DFT (r2SCAN) gives ScLa5 (space group R32) a net magnetization of 0.00 μB per atom.

DFT (r2SCAN) gives V3CrMg2S8 (space group R-3m) a net magnetization of 0.64 μB per atom.

DFT (r2SCAN) predicts that In2RuLa6 (space group P-62m) has a net magnetization of 0.16 μB per atom.

DFT (r2SCAN) gives Zn3CoCa (space group Cmcm) a net magnetization of 0.00 μB per atom.